Computed values

isolated neutral Re–Ir atom pair, lowest-energy state found, separate α and β spatial orbitals by scalar-relativistic LDA (remark: unlike r2SCAN's) → net number of unpaired spins (0.6 Å apart) 0.00, net number of unpaired spins (0.8 Å apart) 4, net number of unpaired spins (2 Å apart) 2